DFT results

compound	symmetry	case	method	density of states within about 0.4 eV of the Fermi level [states/eV per atom]
Y5Ni2As	Fmmm	neutral As interstitial, 32-atom cell	optPBE-vdW	0.908